Simulation summary

* bare Al(111) surface, surface Al atom (bonded to 6 Al, and to 2 O of the adsorbate; 0.2 Å above the adsorbate-free surface's top heavy atom) beside reacted RuO4 (split into O3Ru (on Al) and O (on Al)), θ = 0.91 nm⁻²: RPBE ΔSCF on r2SCAN+rVV10 geometries (remark: its lab check passed, but had no case like this; other products may be lower) Al 2p3/2 core-level binding energy (CLBE, Fermi-level reference, aligned to one measured peak) 73.49 eV, binding energy offset of the aluminum 2p3/2 photoemission peak from the substrate's own peak 0.85 eV
* amorphous Al2O3 with 7.2 F per nm², surface Al atom (bonded to 4 O and F, and to F of the adsorbate; 3.2 Å below the adsorbate-free surface's top heavy atom) beside reacted F2 (split into 2 × F (on Al)), coverage 0.90 per nm²: HSE06 ΔSCF on r2SCAN+rVV10 geometries (remark: its lab check passed, but had no case like this; one small patch, and a learned potential made the glass; the surface is metastable, as it has a lower form; its calibration, in a metal, may not carry over; other products may be lower) Al 2p3/2 core ionization energy (relative to the vacuum level of the surface with no adsorbate, calibrated using one experimental peak) 80.96 eV
* AlN(0001) with 75% F coverage relative to the top-layer Al sites, surface Al atom (bonded to 3 N, and to O of the adsorbate; 1.9 Å below the adsorbate-free surface's top heavy atom; one of 2 alike) beside intact adsorbed acetic acid, θ = 1.00 nm⁻²: r2SCAN ΔSCF on r2SCAN+rVV10 geometries (remark: its lab check passed, but had no case like this; the slab has an unscreened polarization field; the slab's own field lowers the top's lines by roughly 0.55 eV against the substrate's; its calibration, in a metal, may not carry over; a bond of the surface opens) Al 2p3/2 core ionization energy (relative to the vacuum level of the surface with no adsorbate, calibrated using one experimental peak) 80.47 eV
* α-cristobalite SiO2(101) slab with single (Q3) silanols at a coverage of 4.9 nm⁻², Al atom (bonded to 3 I, and to O of the surface) of intact adsorbed AlI3, θ = 0.61 nm⁻²: r2SCAN ΔSCF on r2SCAN+rVV10 geometries (remark: its lab check passed, but had no case like this; its calibration, in a metal, may not carry over) Al 2p3/2 core ionization energy (relative to the vacuum level of the surface with no adsorbate, calibrated using one experimental peak) 80.88 eV